DFT results

Ar_i in 2H-MoS2 was studied in DD-RSH-CAM (remark: a lower state may be missing; this method missed its lab check), where its only stable charge state q equals 0.00 e.